{"compound": "ScInGe", "space_group": "Cmcm", "method": "PBEsol", "θ_D from elastic constants [K]": 274.9}
{"compound": "TaPd3", "space_group": "Pmmn", "system": "fixed TaNi3 cell", "method": "PBEsol", "θ_D from elastic constants [K]": 488.8}
{"compound": "GeS2", "space_group": "P3_121", "method": "r2SCAN", "θ_D from elastic constants [K]": 261.3, "observed": "GeS2 (amorphous): Debye temperature = 170 K (low-temperature limit)"}
{"compound": "Ru2Ta2C3", "space_group": "C2/m", "system": "on the lattice of Cr2Ta2C3", "method": "PBEsol", "θ_D from elastic constants [K]": 480.7}